Simulation summary

compound & symmetry & system & theory & remark & result \\
\hline
BN & - & Ge substituting for N in a sheet, 1 in 16 & TPSS & - & total magnetic moment per cell 1 μB; largest single-site spin moment (m_max) 0.362 μB \\
WN2 & Fd-3m, no. 227 & C_N center, 1/16 substitution & DFT (PBE) & doubtful & total magnetic moment per cell 1 μB \\
ScBi2GaO6 & R3, no. 146 & Ge_Bi center (site 1 of 2), 1/8 substitution & DFT-LDA & - & total magnetic moment per cell 1 μB; largest single-site spin moment (m_max) 0.484 μB \\
ordered AlTe0.25Se0.5S0.25 & P3m1, no. 156 & Bi_Se center (site 2 of 2), 1/8 substitution & SCAN & doubtful & total magnetic moment per cell 0.396 μB; largest single-site spin moment (m_max) 0.155 μB \\
CrO3 & Ama2, no. 40 & N_O center (site 2 of 3), 16.7% N-doped & mBJ & - & total magnetic moment per cell 1 μB; largest single-site spin moment (m_max) 0.626 μB \\
β-Si3N4 & P63/m & Sb substituting for Si, 1 in 12 & DFT-LDA & doubtful & total magnetic moment per cell 0.500 μB; largest single-site spin moment (m_max) 0.131 μB \\
GeSi2N4 & Cc, no. 9 & neutral V_Si center (site 1 of 2), supercell size: 28 atoms & DFT-LDA & - & total magnetic moment per cell 4 μB; largest single-site spin moment (m_max) 0.639 μB \\
cubic MgO2 & - & neutral V_Mg center, supercell size: 24 atoms & DFT (PBEsol) & - & total magnetic moment per cell 2 μB; largest single-site spin moment (m_max) 0.172 μB \\
LaIn2N3 & P-3m1 & neutral N interstitial, 24-atom cell & r2SCAN+D4 & doubtful & total magnetic moment per cell 0.918 μB \\
Li2GaAlO4 & C2221 & Sn substituting for Ga, 1 in 4 & r2SCAN meta-GGA & - & total magnetic moment per cell 0.999 μB; largest single-site spin moment (m_max) 0.222 μB \\
InGaAl2N4 & Pm & Hg substituting for Ga, 1 in 4 & DFT (PBEsol) & - & total magnetic moment per cell 0.918 μB; largest single-site spin moment (m_max) 0.139 μB \\
GaAl2AsSb2 & Cm & neutral Sb vacancy, 30-atom cell & DFT (PBEsol) & doubtful & total magnetic moment per cell 0.393 μB; largest single-site spin moment (m_max) 0.065 μB \\